DFT results

We ran RPBE on wurtzite AsGa (P6_3mc, No. 186) ((0001) biaxial strain, ε = +0.75%) and found that its lowest Γ-point phonon frequency excluding acoustic modes (imaginary reported as negative) is 54.11 1/cm. When CoNi2Ru3Si3 (I-4m2, No. 119) is calculated with SevenNet-l3i5 (machine-learned potential), the lowest Γ-point phonon frequency excluding acoustic modes (imaginary reported as negative) is 34.22 1/cm. We ran PET-OMAD-S (machine-learned potential) on Ti2MoNi (Fm-3m) and found that its lowest Γ-point phonon frequency excluding acoustic modes (imaginary reported as negative) is 204.7 1/cm. We ran PET-OMat-S (machine-learned potential) on AlCo4LiSe8 (F-43m, No. 216) and found that its lowest Γ-point phonon frequency excluding acoustic modes (imaginary reported as negative) is 98.03 1/cm. We ran MACE-MPA-0 (machine-learned potential) on Sr2ScNbO6 (P4/mmm) and found that its lowest Γ-point phonon frequency excluding acoustic modes (imaginary reported as negative) is -168.2 1/cm. We ran DFT (PBE) on low quartz (O2Si) (pressure: 5 GPa) and found that its lowest Γ-point phonon frequency excluding acoustic modes (imaginary reported as negative) is 137.5 1/cm. When MoS2Se2W (P-6m2, No. 187) is calculated with PET-MAD-S 1.6+D3(BJ) (machine-learned potential), the lowest Γ-point phonon frequency excluding acoustic modes (imaginary reported as negative) is 30.13 1/cm. We ran SevenNet-0 (machine-learned potential) on Ga3In5 (C2/m, No. 12) (remark: doubtful) and found that its lowest Γ-point phonon frequency excluding acoustic modes (imaginary reported as negative) is -58.26 1/cm. We ran DFT (PBEsol) on wurtzite GeSi (uniaxial ε_[11-20] = +2.4%, ε_⊥ = 0) and found that its lowest Γ-point phonon frequency excluding acoustic modes (imaginary reported as negative) is 63.06 1/cm. We ran DFT (PBEsol) on Mo3Nb (Pm-3m, No. 221) and found that its lowest Γ-point phonon frequency excluding acoustic modes (imaginary reported as negative) is 118.8 1/cm. When AgIO4 (I-42m, No. 121) is calculated with PBE+D3(BJ), the lowest Γ-point phonon frequency excluding acoustic modes (imaginary reported as negative) is 74.51 1/cm. When In2PAs (P-4m2) (+2.4% shear strain between [110] and [001]) is calculated with PET-OMAD-S (machine-learned potential), the lowest Γ-point phonon frequency excluding acoustic modes (imaginary reported as negative) is 57.08 1/cm.